[r²SCAN+rVV10] aniline adsorbed on clean TaC(100), coverage 0.78 per nm², intact: shortest adsorbate–surface N–Ta distance = 2.41 Å, largest change in d(C–N) from the free to the adsorbed molecule = 0.035 Å, largest C-C bond length change upon adsorption = -0.012 Å